[r2SCAN with HSE06 band edges] In3GaO6 (space group R-3), Sn on In's site: (+1/0) thermodynamic transition level above the valence band edge = 2.97 eV, donor ionization energy (+1/0) = 0.02 eV
[DFT (r2SCAN)] SrB2S4 (space group P21/c), (120) surface, ending in 2 S over SrS, from the bulk band edges: E_vac − E_CBM = 2.5 eV